Computed values

1. monoclinic BiNaKAs (P21/c, #14): r²SCAN+rVV10 volume 31.4 Å³ per atom
2. monoclinic Ba2SiSe4 (P21/m, #11): HSEsol volume 29.5 Å³ per atom